Compound  Space group  Method  States at the Fermi level per eV per atom of its element (Pd 4d)  States at the Fermi level per eV per atom of its element (Zn 3d)
Mg$_7$Pd$_2$Zn$_2$  C2/m  DFT-r2SCAN  0.089  0.004